Calculated properties

| formula | space group | case | method | remark | formation energy [eV] |
|---|---|---|---|---|---|
| InAl3P2As2 | #156 | neutral phosphorus-on-aluminum antisite (next to 4 P), 32-atom simulation cell, with respect to the elemental phases | vdW-DF2 | - | 3.02 |
| Ca2Zn4AlGe3 | #115 | neutral germanium-on-aluminum antisite, 40-atom simulation cell, with respect to the elemental phases | HSE06 | doubtful: it includes the strain energy of another functional's geometry | 0.14 |